Calculated properties

[DFT-HSE06] SrCa4O5 (C2/m), Sr vacancy (remark: further charges may be stable): (2+/-) defect level above the top of the valence band = 0.53 eV, (2+/-) defect level below the bottom of the conduction band = 4.63 eV, (-/2-) defect level above the top of the valence band = 0.79 eV, (-/2-) defect level below the bottom of the conduction band = 4.37 eV
[r2SCAN+rVV10 with HSE06 band edges] SnZnCuAgTe4 (I-4, no. 82), missing Sn atom: (2+/+) defect level above the top of the valence band = 0.08 eV, (2+/+) defect level below the bottom of the conduction band = 0.36 eV